## self-trapped holes (a peroxide at charge +2) in amorphous Ga-Zn oxide (Ga:Zn = 1:5), on atoms within a few Å of an O site at the VBM, initial O–Zn bond lengths 1.90, 1.98, 1.98 and 2.01 Å
HSE06 (relaxed in HSE06) results
remark: a learned potential made the glass; not checked against measurements, and a related check on crystals missed; one site in one model; includes a lasting rearrangement of the glass
(2+/+) double donor level below the conduction band: 1.39 eV
(+/0) donor level below the conduction band: 2.04 eV
(2+/+) double donor level above the valence band: 1.16 eV
(+/0) donor level above the valence band: 0.52 eV

## amorphous HfO2 with 6.7 OH groups/nm², C atom (bonded to 2 H, N and C; one of 2 alike) of intact adsorbed HNEt2, adsorption density 0.84 nm⁻²
HSE06 ΔSCF on r2SCAN+rVV10 geometries results
remark: not checked against measurements; one small patch, and a learned potential made the glass
core-level C 1s binding-energy shift (relative to C bonded to 2 H, N and C in gaseous HNEt2): -0.84 eV